Sc5Ge3 (space group P63/mcm) was studied in anisotropic Eliashberg theory in r2SCAN, where its superconducting temperature by anisotropic Eliashberg theory in r2SCAN equals 0.0 K.
LiCu2Si (space group Fm-3m) was studied in anisotropic Eliashberg theory in r2SCAN, where its superconducting temperature by anisotropic Eliashberg theory in r2SCAN equals 0.0 K.
Within anisotropic Eliashberg theory in r2SCAN, ZrAs (space group Fm-3m) is found to have a superconducting temperature by anisotropic Eliashberg theory in r2SCAN of 7.9 K.
Y2NiIn2Sn4 (space group Cmmm) was studied in anisotropic Eliashberg theory in r2SCAN, where its superconducting temperature by anisotropic Eliashberg theory in r2SCAN equals 0.3 K.